Simulation summary

Ir4InSe8 in I-4m2, #119, neutral In on the Se site (3-fold site), 26-site supercell by HSEsol -> average DOS within approximately ±0.4 eV of the Fermi level 0.139 states/eV per atom
TiTa4NbC6 in Pmm2, Sn substituting for Nb, 1 in 4 by DFT-HSE06 -> average DOS within approximately ±0.4 eV of the Fermi level 0.256 states/eV per atom
Ca3YAl8 in P3m1, #156 by DFT-r2SCAN -> average DOS within approximately ±0.4 eV of the Fermi level 0.488 states/eV per atom
Ti5TaAl6 in Cmmm, #65, neutral missing Ti atom (next to 8 Al, 1 Ta and 3 Ti), 36-site supercell by v2-sregTM -> average DOS within approximately ±0.4 eV of the Fermi level 0.799 states/eV per atom
Ti3TaC2N2 in R-3m, #166, neutral interstitial H atom, 32-site supercell by mBEEF -> average DOS within approximately ±0.4 eV of the Fermi level 0.346 states/eV per atom
Ir2CoNiAl4 in P4/mmm, #123 by DFT-HSE06 -> average DOS within approximately ±0.4 eV of the Fermi level 0.203 states/eV per atom, spin polarization near the Fermi level 28.05 %, max. atomic spin moment ms 1.404 μB
VCrPd6 in P4/mmm, #123 by DFT-PBEsol -> average DOS within approximately ±0.4 eV of the Fermi level 1.025 states/eV per atom, spin polarization near the Fermi level 54.17 %, max. atomic spin moment ms 3.114 μB
4H(b)-TaSe2, Re substituting for Ta (site 2 of 2), 1/12 substitution by DFT-r2SCAN -> average DOS within approximately ±0.4 eV of the Fermi level 0.451 states/eV per atom
BaSr2Cu in R3m, #160, Hf substituting for Sr (site 1 of 2), 1/14 substitution by r2SCAN+SOC -> average DOS within approximately ±0.4 eV of the Fermi level 1.060 states/eV per atom
Al4NPAs2 in Pmm2, #25, neutral Al interstitial, 32-site supercell by DFT-PBEsol -> average DOS within approximately ±0.4 eV of the Fermi level 0.148 states/eV per atom
C15 ScCo2, neutral missing Sc atom, 24-site supercell by DFT (LDA) -> average DOS within approximately ±0.4 eV of the Fermi level 1.408 states/eV per atom, spin polarization near the Fermi level -36.87 %, total magnetic moment per cell 10.57 μB, max. atomic spin moment ms 0.876 μB
Sc3Rh2Ag in P4/mmm, #123, neutral missing Ag atom, 24-site supercell by r2SCAN+SOC -> average DOS within approximately ±0.4 eV of the Fermi level 0.619 states/eV per atom
Al4Zr2C5 in R-3m, #166, Cl substituting for C (next to 3 Al and 3 Zr), 1/20 substitution by DFT-PBEsol -> average DOS within approximately ±0.4 eV of the Fermi level 0.145 states/eV per atom
CaSc2In9 in P4/mmm, neutral Ca interstitial, 24-atom cell by DFT (LDA) -> average DOS within approximately ±0.4 eV of the Fermi level 0.473 states/eV per atom
BaPtN in P42/mmc, #131, neutral missing N atom, 24-site supercell by DFT-PBEsol -> average DOS within approximately ±0.4 eV of the Fermi level 0.390 states/eV per atom
TiPt3Cu2 in P2/m, #10 by MS-PBEl -> average DOS within approximately ±0.4 eV of the Fermi level 0.402 states/eV per atom
NiAuIn4 in P4/mmm, #123, neutral missing Ni atom, 24-site supercell by DFT-r2SCAN -> average DOS within approximately ±0.4 eV of the Fermi level 0.395 states/eV per atom
La2FePdO6 in R-3, #148, neutral Fe on the La site, 30-site supercell by r2SCAN+rVV10 (remark: not the ground state) -> average DOS within approximately ±0.4 eV of the Fermi level 0.131 states/eV per atom, spin polarization near the Fermi level -91.21 %, total magnetic moment per cell 17 μB, max. atomic spin moment ms 3.931 μB
MgLaZn2In in I-4m2, #119 by r2SCAN+SOC -> average DOS within approximately ±0.4 eV of the Fermi level 0.496 states/eV per atom
Ba2CuN2 in I4/mmm, #139, K substituting for Ba, 1/10 substitution by r2SCAN+SOC -> average DOS within approximately ±0.4 eV of the Fermi level 0.612 states/eV per atom
Ru2IrCo2 in R3m, #160, Au substituting for Co (next to 6 Co and 6 Ru), with 25% gold by DFT-r2SCAN -> average DOS within approximately ±0.4 eV of the Fermi level 1.007 states/eV per atom, spin polarization near the Fermi level -10.59 %, max. atomic spin moment ms 2.053 μB
ScCu9In2 in C2/m, #12, neutral interstitial H atom, 36-site supercell by DFT-HSE06 -> average DOS within approximately ±0.4 eV of the Fermi level 0.359 states/eV per atom
La8Rh5Co in I-4, #82, Pd substituting for Rh (site 1 of 2), 1/10 substitution by BLYP -> average DOS within approximately ±0.4 eV of the Fermi level 0.632 states/eV per atom
CrSnO2 in R-3m, neutral Sn vacancy, 28-atom cell by MS-PBEl -> average DOS within approximately ±0.4 eV of the Fermi level 0.180 states/eV per atom, spin polarization near the Fermi level 46.70 %, total magnetic moment per cell 20.87 μB, max. atomic spin moment ms 2.892 μB